Computed values

Cs<sub>3</sub>Rb<sub>2</sub>KI<sub>6</sub> (C2/m) | r²SCAN+rVV10 | average Bader volume per Cs atom 42.0 Å³ | average Bader volume per Rb atom 30.8 Å³ | average Bader volume per K atom 24.2 Å³ | average Bader volume per I atom 64.2 Å³
V<sub>5</sub>MoCr<sub>6</sub> (Cmmm) | r²SCAN+SOC | magnetic anisotropy energy density 0.012 MJ/m³ | E<sub>MCA</sub> 0.0010 meV per magnetic atom | spin magnetization μ₀M 0.25 T
Ca<sub>10</sub>Al<sub>3</sub>Ti<sub>4</sub>Ta<sub>3</sub>Si<sub>10</sub>O<sub>50</sub> (P-1) | r2SCAN meta-GGA | splitting of the top two valence bands 0.01 eV
CaGeVO<sub>5</sub> (C2/c) | HSE06 hybrid DFT | largest magnitude of the magnetisation integrated over one V-centred atomic sphere 0.79 μB